{"formula": "SnMgRb₂Se₄", "sg": "I4̄", "xc": "DFT-LDA", "volume [Å³/atom]": 30.8}
{"formula": "Hg₂Zn₃Te₅", "sg": "R3m", "xc": "HSE06 hybrid DFT", "formation energy [eV/atom]": -0.47}
{"formula": "CuNiTe", "sg": "F4̄3m", "xc": "PET-OMat-S (machine-learned potential)", "formation energy [eV/atom]": -0.09}
{"formula": "HfNbNiSi3", "sg": "Amm2", "xc": "HSE06 hybrid DFT", "lowest optical phonon at the zone centre (negative if imaginary) [cm⁻¹]": 122.6}
{"formula": "AlIn₅NP₅", "sg": "Cm", "xc": "DFT-LDA", "remark": "doubtful: it includes the strain energy of another functional's geometry", "formation energy [eV/atom]": -0.21}
{"formula": "TiZrBa₂Se₆", "sg": "Fm3̄m", "xc": "DFT (PBEsol)", "lowest optical phonon at the zone centre (negative if imaginary) [cm⁻¹]": -59.21}
{"formula": "Sr2Y", "sg": "I4/mmm", "xc": "MACE-MPA-0 (machine-learned potential)", "volume [Å³/atom]": 44.5}
{"formula": "InCsS₂", "sg": "R3̄m", "case": "using the TlInS₂ cell parameters", "xc": "DFT (PBEsol)", "mean distance to the nearest neighbour [Å]": 2.751, "mean distance from the Cs site to its 6 nearest neighbours [Å]": 3.201}
{"formula": "BaSbAs", "sg": "Amm2", "case": "under 4.5 GPa", "xc": "vdW-DF", "volume [Å³/atom]": 31.5}
{"formula": "SnIrBaO₆", "sg": "P312", "xc": "HSEsol", "remark": "not the ground state", "magnetic moment [μB/atom]": 0.33}
{"formula": "Ag3SbO4", "sg": "P-43n", "case": "+1% uniaxial strain along [110]", "xc": "HSE06 hybrid DFT", "remark": "without LO-TO splitting", "highest zone-center phonon [cm-1]": 714}
{"formula": "La2AsS", "sg": "P4/mmm", "xc": "HSE06 hybrid DFT", "density of states within about 0.2 eV of the Fermi level [states/eV per atom]": 0.296, "mean Fermi velocity [10⁵ m/s]": 8.250, "shear modulus (Hill average) [GPa]": 46.55, "Young's modulus (Hill average) [GPa]": 116.4, "elastic constant C11 [GPa]": 135.1, "elastic constant C12 [GPa]": 72.11}